tetragonal TiAl(101) deposited on M-GdNbO4(22-1) by r2SCAN+rVV10 with HSE06 band edges (remark: this method failed a lab check: a barrier's change between two metals on one substrate; 4f levels left out) -> electron barrier 1.12 eV, hole barrier 4.07 eV
face-centered cubic Au(111) deposited on polar orthorhombic ZrO2(210) by r2SCAN+rVV10 with HSE06 band edges (remark: this method failed a lab check: a barrier's change between two metals on one substrate) -> electron barrier 2.61 eV, hole barrier 2.89 eV; vs experiment: Au on ZrO2: Schottky barrier for electrons 3.5 eV (ALD film on (100) Si, internal photoemission)
tetragonal Nb5Se4(100) deposited on α-GaF3(10-14) by r2SCAN+rVV10 with HSE06 band edges (remark: this method failed a lab check: a barrier's change between two metals on one substrate) -> electron barrier 0.531 eV, hole barrier 7.23 eV
L12 NbRh3(100) deposited on cubic Si(100) by r2SCAN+rVV10 with HSE06 band edges (remark: this method failed a lab check: a barrier's change between two metals on one substrate) -> electron barrier 0.667 eV, hole barrier 0.449 eV
L12 Ni3Si(100) deposited on B1 MgO(100), fit 2 by r2SCAN+rVV10 with HSE06 band edges (remark: this method failed a lab check: a barrier's change between two metals on one substrate) -> electron barrier 3.20 eV, hole barrier 3.50 eV
hexagonal Mo2GaC(0001) deposited on hexagonal K3As(0001) by r2SCAN+rVV10 with HSE06 band edges (remark: this method failed a lab check: a barrier's change between two metals on one substrate) -> electron barrier -0.00304 eV, hole barrier 0.732 eV
monolayer Sb2Te3 on RuO2(110) by r2SCAN+rVV10 with HSE06 band edges (remark: the sheet didn't stay whole; this method failed a lab check: a barrier's change between two contacts, against spectra) -> electron barrier 0.282 eV, hole barrier 0.452 eV
Im-3m Ta(110) on Pnma Sb2Se3(100) by r2SCAN+rVV10 with HSE06 band edges (remark: this method failed a lab check: a barrier's change between two metals on one substrate) -> electron barrier 0.652 eV, hole barrier 0.689 eV